First-principles data

formula & space group & functional & calculated smallest direct gap [eV] \\
\hline
BaSrZr$_{2}$O$_{6}$ & Fm$\bar{3}$m, #225 & DFT-HSE06 & 4.79 \\
orthorhombic perovskite CaHfS$_{3}$ & - & DFT-HSE06 & 2.32 \\